r²SCAN gives diffusion of interstitial C in TaB2 (#191) (at the highest-energy saddle point for 3D diffusion, C coordinated by 3 B) (remark: the real crystal is probably full of vacancies, unlike this ideal one) a vibrational energy ħω of C in the fixed host (lower of two modes across the path) of 103 meV and a vibrational energy ħω of C in the fixed host (higher of two modes across the path) of 104 meV. r²SCAN gives diffusion of interstitial C in Os (#194) (at the highest-energy transition state for diffusion along [001], C coordinated by 3 Os) a vibrational energy ħω of C in the fixed host (lower of two modes across the path) of 119 meV and a vibrational energy ħω of C in the fixed host (higher of two modes across the path) of 119 meV.